Formula  Case  Theory  Remark  ¹¹⁵In NQCC (C_Q) [MHz]  Asymmetry parameter η of the electric field gradient tensor
InGaZnO4 in the amorphous state  In atom (bonded to 4 O at 2.03 to 2.11 Å), defect-free, melt-quenched sample 4  DFT (r2SCAN)  such values missed their lab check, which had only other elements; a learned potential made the glass  221  0.34